Simulation summary

compound	system	method	remark	result
an O vacancy with added H near the interface of amorphous HfO2 on amorphous In3GaZn2O8	0.5 Å into the amorphous In3GaZn2O8 from interface 1	HSE06	one site in one model; the passivant doesn't stay bonded at the defect; not checked against measurements	energy required to remove the H atom to a free neutral atom at fixed defect charge +1 3.82 eV; energy released on binding a free H atom, with the Fermi level at the conduction-band minimum of amorphous In3GaZn2O8 2.71 eV
defect complex of an oxygen vacancy and an added hydrogen atom near the a-SiO2/a-InGaZnO4 heterointerface	in the amorphous InGaZnO4, 0.7 Å away from interface 2	r2SCAN	one site in one model; a lower structure may be missing; the passivant doesn't stay bonded at the defect; includes a wider rearrangement of the stack; its depth differs with its charge; not checked against measurements	hydrogen binding energy (positive when bound, relative to the free atom) for E_F at the top of the valence band of amorphous InGaZnO4 4.63 eV; binding energy with respect to atomic H (positive = exothermic binding) at E_F = E_V + E_g/2 of amorphous InGaZnO4 3.88 eV; energy released on binding a free H atom, with the Fermi level at the conduction-band minimum of amorphous InGaZnO4 3.12 eV
an O vacancy with added H near the interface of amorphous Al2O3 on amorphous InGaZnO4	5.1 Å into the amorphous Al2O3 from interface 2	HISS	one site in one model; not checked against measurements	energy required to remove the H atom to a free neutral atom at fixed defect charge +1 3.66 eV
an N dangling bond (backed by two Si) with added H near the interface of Si2N2O on Si(001)	0.4 Å into the amorphous Si2N2O from interface 1	HISS	one site in one model; the defect moves or rebonds away from this site; a lower structure may be missing; not checked against measurements	energy required to remove the H atom to a free neutral atom at fixed defect charge 0 3.10 eV; binding energy E_b with respect to a free H atom (E_F at the Si CBM, E_b > 0 if bound) 3.10 eV
Sn replacing Zn, plus added H, near the interface of an amorphous Al2O3 layer on amorphous InGaZn4O7	in the amorphous InGaZn4O7, 0.3 Å away from interface 1	HSE06	one site in one model; not checked against measurements	energy required to remove the H atom to a free neutral atom at fixed defect charge +2 2.30 eV; energy required to remove the H atom to a free neutral atom at fixed defect charge +1 3.73 eV; energy released on binding a free H atom, with the Fermi level at the conduction-band minimum of amorphous InGaZn4O7 3.37 eV
defect complex of an oxygen vacancy and an added hydrogen atom near the a-HfO2/a-In2O3 heterointerface	in the amorphous In2O3, 0.6 Å away from interface 1	HSE06	one site in one model; a lower structure may be missing; the passivant doesn't stay bonded at the defect; not checked against measurements	energy required to remove the H atom to a free neutral atom at fixed defect charge +2 2.89 eV
Si-site C complexed with H in the vicinity of the interface between SiO2 and basal-plane 4H-SiC	3.2 Å deep in 4H-SiC, interface 1, Si-face (0001) 4H-SiC/SiO2	HSE06	one site in one model; the passivant doesn't stay bonded at the defect; not checked against measurements	energy required to remove the H atom to a free neutral atom at fixed defect charge +1 3.94 eV; energy required to remove the H atom to a free neutral atom at fixed defect charge 0 2.09 eV; binding energy relative to an isolated H atom (positive if bound) with the Fermi level at the 4H-SiC valence band maximum 3.60 eV; hydrogen binding energy referenced to the isolated atom (Fermi energy at the center of the 4H-SiC bandgap, positive if favorable) 2.09 eV
a Si dangling bond (backed by two O and one Si) with added H near the interface of SiO2 on Si(111)	1.4 Å into the amorphous SiO2 from interface 1	HISS	one site in one model; a lower structure may be missing; the same calculation in HSE06 missed its lab check	energy required to remove the H atom to a free neutral atom at fixed defect charge 0 3.89 eV; E_bind (isolated H atom reference, E_F = E_VBM(Si), > 0 if bound) 3.09 eV; energy required to remove H as a free atom with E_F at the center of the Si bandgap 3.80 eV; binding energy E_b with respect to a free H atom (E_F at the Si CBM, E_b > 0 if bound) 3.89 eV
near-interfacial V_O (H added) in HfO2/Si(001)	0.3 Å into the amorphous HfO2 from interface 1, the upper (001) face of Si against HfO2	r2SCAN	one site in one model; the defect moves or rebonds away from this site; a nearby site is lower; the passivant doesn't stay bonded at the defect; includes a wider rearrangement of the stack; not checked against measurements	E_bind (isolated H atom reference, E_F = E_VBM(Si), > 0 if bound) 4.31 eV; energy required to remove H as a free atom with E_F at the center of the Si bandgap 3.17 eV